Calculated properties

Task: estimate the EAM (force field) result for MoNi₂ in #191.
Answer: C44 27.38 GPa, ν_VRH 0.334, speed of sound (longitudinal, polycrystalline) 4.651 km/s, v_t (polycrystal) 2.321 km/s and Debye characteristic temperature from elastic data 328.6 K